| crystal | case | method | minimum Pt–F interatomic distance in charge state +2 [Å] | minimum Pt–F interatomic distance in charge state +1 [Å] | minimum Pt–F interatomic distance in charge state 0 [Å] | minimum Pt–Ca interatomic distance in charge state -2 [Å] |
|---|---|---|---|---|---|---|
| cubic CaF2 | platinum interstitial defect | DD-RSH-CAM | 2.17 | 2.24 | 1.97 | 2.53 |